Calculated properties

| Compound | System | Functional | Remark | ω_harm (intensity-weighted mean) [1/cm] |
|---|---|---|---|---|
| amorphous SiO2 with 4.1 OH/nm² | band of the antisymmetric deformation of CH3 bonded to C (2 modes per cell) at the reacting site after the step O-H* + Si(nPr)Cl3 → O-Si(nPr)Cl2* + HCl, A_cell = 1.5 nm² | DFT (PBEsol) | such values missed their lab check in r2SCAN+rVV10; one small patch, and a learned potential made the glass; the product may have lower forms | 1425 |